Task: estimate the HISS + one-dimensional multiphonon theory with HSE06 coupling result for the point defect Ru_Zr in monoclinic zirconium oxide (space group #14) (net magnetization 1 μB (q = -3), 0 μB (q = -4), metastable geometry for q = -4) (remark: one charge is never the lowest (negative U); it has rearranged away from the named sites; the repulsion is overstated; such values missed their lab check badly, and real capture can be far faster).
Answer: direct nonradiative multiphonon electron capture cross section at T = 300 K, initial charge state -3 5.6e-23 cm²

Q: What does r2SCAN+rVV10//rev-vdW-DF2 give for SiCl3F_ads → SiCl3_ads + F_ads on silicon-terminated Mo5Si3(110) (remark: not checked against measurements)?
A: The ΔEr (each adsorbed species calculated separately) is -0.60 eV.

Q: What does GGA-PBEsol give for the band of the Si-H stretch of SiH bonded to three Si (one mode per cell) at the reacting site after the step SiH3CH3(g) → SiH2CH3* + H* (at neighbouring atoms of two dimers in one row (bare Si and bare Ge)) on clean Si(001)-(2×1) surface (in-plane cell area of 2.4 nm²) (remark: not checked against measurements; the product may have lower forms)?
A: The IR intensity per cell from the dynamic dipole normal to the surface is 9.0 km/mol.

Task: estimate the HSE06 on r2SCAN geometries result for an O atom (bonded to 1 In, 2 Ga and 1 Zn; 2.80 Å from the defect) at an O vacancy holding one H (charge -1; as H on metal; the missing O was bonded to 2 In, 1 Ga and 1 Zn; nearest metals Ga at 2.1 Å, In at 2.1 Å, Zn at 2.4 Å, In at 2.5 Å and In at 3.6 Å) in amorphous In-Ga-Zn-O (In:Ga:Zn = 3:2:1) (remark: such values missed their lab check; a learned potential made the glass; metals trap two of the electrons, and in HSE06 such forms are almost never as stable as charge +1; includes a lasting rearrangement of the glass).
Answer: nuclear quadrupole coupling constant C_Q of ¹⁷O 3.36 MHz

Q: What does r²SCAN give for an O atom (bonded to 1 In and 3 Zn; 3.24 Å from the defect) at an O vacancy (charge 0; the missing O was bonded to 1 In and 3 Zn; nearest metals In at 1.7 Å, Zn at 1.7 Å, Zn at 1.7 Å, Zn at 2.6 Å and Zn at 3.3 Å) in a-InZnO (In:Zn = 1:1) (remark: such values missed their lab check; a learned potential made the glass)?
A: The nuclear quadrupole coupling constant C_Q of ¹⁷O is 1.61 MHz and the asymmetry parameter η of the electric field gradient tensor is 0.38.

Q: What does optB88-vdW on rev-vdW-DF2 geometries give for an ordered monolayer of the silanetriol C12H12O3Si (O-H* + R-Si(OH)3 → O-Si(OH)2R* + H2O, R = biphenyl-4-yl) on β-phase Si3N4(0001) (areal densities: OH 6.0 nm⁻², NH 6.0 nm⁻²) (4 × 10¹⁴ molecules/cm², 2 per cell) (remark: not checked against measurements; the silanes aren't cross-linked)?
A: The per-molecule reaction energy ΔEr (from the uncoated surface and gaseous reactant, ΔEr < 0 favorable) is -1.28 eV.

Task: estimate the HSE result for Mo on W's site in WO3 (space group P21/c) (remark: the carriers may be the host's own; a further charge may be stable).
Answer: q_min (lowest stable charge state) -2 e

Task: estimate the r²SCAN result for a Ga atom (bonded to 4 O; 3.94 Å from the defect) at an O vacancy holding one H (charge +1; as H on metal; the missing O was bonded to 1 In and 2 Zn; nearest metals Zn at 1.8 Å, Zn at 1.9 Å, In at 2.8 Å, Zn at 2.8 Å and Zn at 3.3 Å) in amorphous In-Ga-Zn-O (In:Ga:Zn = 1:1:2) (remark: such values missed their lab check; a learned potential made the glass).
Answer: gallium-71 quadrupolar coupling C_Q 7.8 MHz and asymmetry parameter η of the electric field gradient tensor 0.21

Task: estimate the RPBE ΔSCF on r2SCAN+rVV10 geometries result for a surface Mo atom (bonded to H and 10 Mo, and to 2 C of the adsorbate; 0.1 Å above the adsorbate-free surface's top heavy atom) beside reacted GaEt3 (split into C4H10Ga (on Mo) and C2H5 (on Mo)) on bare (110)-oriented molybdenum surface (areal coverage of 0.89 per square nanometer) (remark: its lab check passed, but had no case like this; other products may be lower).
Answer: Mo 3d5/2 XPS peak position on a Fermi-referenced binding-energy scale calibrated with one measured line 227.85 eV and Mo 3d5/2 binding energy shift relative to the substrate peak -0.05 eV

Task: estimate the HSE06 on r2SCAN geometries result for a Zn atom (bonded to 4 O at 1.92 to 2.13 Å) in amorphous InGaZnO4 (defect-free, quenched sample 8) (remark: such values missed their lab check; a learned potential made the glass).
Answer: zinc-67 quadrupolar coupling C_Q 30.6 MHz

Task: estimate the CCSD(T)//PBE0-D3(BJ) result for the gas-phase reaction InMe2(OiPr) → InMe2 + OiPr (remark: not checked against measurements).
Answer: bond dissociation enthalpy, ΔH_298 348.3 kJ/mol

Q: What does r2SCAN+rVV10 give for HBr-modified wurtzite ZnO(10-10) (1.5 molecules/nm² adsorbed on the clean surface) (surface area of 1.34 nm² per cell) (remark: from a provisional projection)?
A: The mean H-O ICOHP for added hydrogen bonded to 1 O is -9.28 eV and the mean BO(H–O) by ICOBI, added H bonded to 1 O is 0.78.

Task: estimate the r2SCAN-D4//ωB97X-D3(BJ) result for the ionizing collision of an electron with a free RuF3 molecule producing RuF2 + F⁺ + 2e (remark: not checked against measurements).
Answer: thermochemical onset at 0 K 21.01 eV

Q: What does LAK on r2SCAN geometries give for an O atom (neighbours Zn at 1.95 Å (which has 4 O), Zn at 2.02 Å (3 O), Zn at 2.05 Å (4 O), Zn at 2.08 Å (4 O); 3.32 Å from the defect) at an O vacancy (charge +1; the missing O was bonded to 4 Zn; nearest metals Zn at 1.8 Å, Zn at 2.0 Å, Zn at 2.2 Å, Zn at 2.7 Å and Zn at 3.6 Å) in amorphous Ga-Zn oxide (Ga:Zn = 1:5) (remark: a learned potential made the glass; this form is never the stable one in HSE06)?
A: The atomic s spin population ρs in the PAW sphere is 0.003 electrons and the p-projected spin density integrated over the atomic PAW sphere is 0.033 electrons.

Q: What does DD-r2SCAN give for a nearest-neighbor Vac_O–La_Hf pair in monoclinic hafnium dioxide (space group #14) (O site in a shell of 3 Hf, mean radius 2.08 Å, charge states 0 and -1 with net moments of 1 μB and 0 μB respectively) (remark: the host also self-traps holes; such values missed their lab check)?
A: The emission FWHM at 0 K for hole capture in charge state -1 is 0.48 eV.

Q: What does HSE06-D3(BJ)//r2SCAN+rVV10 give for the reaction GeH4(g) → GeH3* + H* (dissociative adsorption) at the two atoms of one dimer (bare Si and bare Si) on clean Si0.5Ge0.5(001)-(2×1) with ain-plane = a_Si (ε = −2.0%) (A = 2.36 nm² per surface cell) (remark: r2SCAN+rVV10 missed its lab check on barriers; one random arrangement of the alloy)?
A: The Ea from the adsorbed state is 0.59 eV, the ΔETS with reactants at infinite separation as reference is -0.10 eV, the barrier for the reverse reaction is 2.27 eV and the overall barrier height, largest energy difference between any state and a later, higher one is 0.59 eV.